CuGeO3 (copper germanate) (#14), (010)-oriented surface, slab thickness = 13.5 Å / PBEsol (remark: doubtful: two programs disagree under PBEsol) / surface energy γ 1.14 J/m^2
IrNiSi (#129), (100)-oriented surface, slab thickness = 12.2 Å / TM / surface energy γ 2.63 J/m^2
SrRuSb2 (P4/nmm), (100) surface, 4.4 Å film / PBEsol / surface energy γ 0.84 J/m^2
Sr2Cu (#140), (101)-oriented surface, slab thickness = 10.3 Å / r2SCAN / surface energy γ 0.39 J/m^2
TiNb2Ge6 (C222), (001) surface, 13.5 Å film / HISS (remark: doubtful: it includes the strain energy of another functional's geometry) / surface energy γ 2.26 J/m^2
IrNiSn4 (#123), (101)-oriented surface, slab thickness = 7.2 Å / HSE06 (remark: doubtful: it includes the strain energy of another functional's geometry) / surface energy γ 0.77 J/m^2
HgGeSb2 (#122), (110)-oriented surface, slab thickness = 6.7 Å / r²SCAN+SOC (remark: doubtful: it includes the strain energy of another functional's geometry) / surface energy γ 0.43 J/m^2
EuCoO3 perovskite, (001)-oriented surface, slab thickness = 10.5 Å / PBEsol (remark: doubtful: the cells may be in different spin or electronic states, so their differences needn't come from the stated change) / surface energy γ 1.30 J/m^2